Computed values

DFT (r2SCAN) run on monoclinic BaInMg (space group C2/m, No. 12) finished: spectral width of the hyperbolic regime = 0.00 eV, mean imaginary part of the interband dielectric function from 800 to 2500 nm = 24
DFT (r2SCAN) run on rhombohedral AgAl₂Ga₂ (space group R3̄m, No. 166) finished: spectral width of the hyperbolic regime = 0.00 eV, mean imaginary part of the interband dielectric function from 800 to 2500 nm = 102